{"compound": "diamond cubic Si", "space_group": "Fd-3m", "system": "V_Si–As_Si complex, net spin 0 μB at charge +1 and 1 μB at charge 0", "method": "HSE06", "remark": "other motions may carry the capture; such barriers missed their lab check, and real ones can be far lower", "ΔE_b for e⁻ capture (Marcus), initial charge state +1 [eV]": 1.11}